Simulation summary

Formula  Symmetry  System  Functional  Remark  EA [eV]
InAl2NAs2  P3m1  (11-20) surface, 7.7 Å film  LDA  -  4.69
Ba2 Hf1 S2 Se2  I4/mmm  (0 0 1) surface plane, film thickness 16.2 Å  PBEsol  -  4.19
MoSi2O6  C2/c  (001) surface, 7.3 Å film  HSE06  -  6.10
TlSe-type TlS  -  (1 0 1) surface plane, film thickness 7.7 Å  LDA  -  4.04
Ba1 Na2 Se4 Si1  I-42m  (1 0 0) surface plane, film thickness 3.7 Å  PBEsol  -  3.56
CuHgInTe3  Cm  (010) surface, 8.9 Å film  HISS  -  3.75
Cd4SSe2Te  I-42m  (100) surface, 15.3 Å film  HISS  doubtful: the cell's symmetry or starting geometry may have kept it from a lower structure  3.93
ordered Sr0.5Ca0.5Te2  P4/nbm  (1 0 0) surface plane, film thickness 3.4 Å  HSE06  -  3.56
Ba1 I1 Pb1  -  sheet  r2SCAN  -  4.55
Na1 Rb1 S1  P4/nmm  (1 0 0) surface plane, film thickness 4.7 Å  sX-LDA  -  1.15
Ba1 Co1 O2  P3121  (10-10) surface plane, film thickness 6.6 Å  PBEsol+U+SOC  -  1.97
Hf2 S7 Se3 Zr3  -  vanadium at the Hf position (next to 2 S and 4 Se) in a sheet, 1/4 substitution  HSE12s  -  5.67
Ag1 Ga1 Mg2 S4  I-42m  (1 0 0) surface plane, film thickness 5.7 Å  r2SCAN  -  4.28
I3 In1 Mn1  -  (110) film, ~8 Å thick, indexed on the ordered crystal's axes, outermost I replaced by Br  PBEsol  -  4.38
KLiS  P4/nmm  (100) surface, 17.1 Å film  LDA  -  1.99
GaAl4N5  I-4  (100) surface, 13.9 Å film  r2SCAN  -  4.70